HSE gives triclinic Ba16Sr7PtU8O48 (P-1) a density of 6.88 g/cm³ and an energy above competing phases of 24 meV/atom.
BEEF-vdW against the same mixture relaxed again gives orthorhombic W4CoIr3 (Pmm2) (compare: mixture) an energy in BEEF-vdW above the mixture of its competing phases of 38 meV per atom.
RPBE predicts that the (001) surface of triclinic KW5ReAsTe7 (P1) (remark: on the K side of (001), next to Re) has a barrier to splitting gaseous CH4 in RPBE of 1.02 eV and a transition-state energy for splitting CH4 in RPBE of 1.02 eV.
r²SCAN predicts that the (11-20) surface of rhombohedral In2Cr3O12 (R-3) (nonmagnetic calculation) has a surface energy of 0.56 J/m2.
r²SCAN predicts that tetragonal Ag2CuSbS4 (I-42m) has a net magnetic moment of 0.00 μB/atom.
r²SCAN predicts that rhombohedral LaInN2 (R-3m) has a formation energy of -0.72 eV/atom.
r²SCAN predicts that rhombohedral CsPtGa2 (R-3m) has a volume of 27.6 Å³/atom.
DD-RSH-CAM gives Al4B6O15 (R3) a theoretical band gap of 10.43 eV.
HSE gives monoclinic Gd7ZrTa8O32 (C2) a theoretical band gap of 0.71 eV.
HSE predicts that monoclinic AgAuInGaO4 (P2/m) has a formation energy of -1.13 eV/atom.
HSE predicts that BaY2Te4 (Pnma) has a theoretical least direct gap of 1.41 eV.
r²SCAN predicts that V3Fe3Si2 (R-3m) has a bulk modulus of 175 GPa.
an optimally tuned hybrid (PBE-based) predicts that monoclinic HgF2·H2O (P21/m) has a tuned share of exact exchange at short range of 38.7 % and a spread of the Wannier function that it's tuned on of 0.59 Å².
r²SCAN gives KNa3 (P63/mmc) a volume of 46.6 Å³/atom.
r2SCAN+rVV10 predicts that B3 LiCl has a formation energy of -2.10 eV/atom. In the lab, LiCl (cubic, Fm-3m) shows a formation enthalpy of -408.8 kJ/mol (298 K).
r2SCAN+D4 predicts that monoclinic Li2H3IO6 (Cm) has a volume of 9.1 Å³/atom.
r²SCAN gives the (201) surface of monoclinic AlWO4 (C2/m) an adsorption energy of whole NH3 in r2SCAN of -1.97 eV.
r²SCAN gives rhombohedral Zr12O4N9 (R-3m) a volume of 12.2 Å³/atom.
r²SCAN gives the (20-3) surface of monoclinic LiAuO2 (C2/m) (remark: perhaps lowered by a distortion) a surface energy of 0.52 J/m2.
r2SCAN+rVV10 gives the (0001) surface of Pt3In2P2 (R-3m) a work function of 4.90 eV.
BEEF-vdW gives orthorhombic Y7NiPd2 (Cmc21) a theoretical band gap of 0.00 eV.
r2SCAN+U gives rhombohedral Mn3Si2O(PO4)6 (R-3c) a shear modulus of 56 GPa and a Young's modulus of 131 GPa.
r²SCAN gives the (21-31) surface of In3AlO6 (R-3) (remark: may be polar) a surface energy of 1.32 J/m2.
r²SCAN predicts that the (210) surface of tetragonal SrAg2O4 (P42/mmc) has a surface energy of 0.67 J/m2.
HSE predicts that monoclinic (CH4)12(CSe2) (C2) has a theoretical least direct gap of 4.15 eV.
r²SCAN gives Y2TaGeC2 (P63/mmc) a bulk modulus of 141 GPa.
GGA-PBEsol predicts that MgZn2N2 (P-3m1) (face: (0 0 1)) has a share of the equilibrium shape on {001} of 32 %.
r2SCANh predicts that triclinic Ge6Si6AsS26 (P1) has a volume of 23.4 Å³/atom.
GGA-PBEsol predicts that tetragonal HfIr5Ga2 (I4/mmm) has a bulk modulus of 277 GPa.
r2SCANh predicts that tetragonal Be15Tl2Ge15P32 (P-4) has a formation energy of -0.30 eV/atom.
the study of a defect (r2SCAN, against HSE06's band edges) gives hydrogen at an interstitial site in orthorhombic WMoP2N2 (Pmc21) a defect's formation energy in mid-gap, under the growth that favours it of 2.15 eV.
r²SCAN gives the (10-10) surface of rhombohedral GeSi2N4 (R-3) a surface energy of 2.00 J/m2.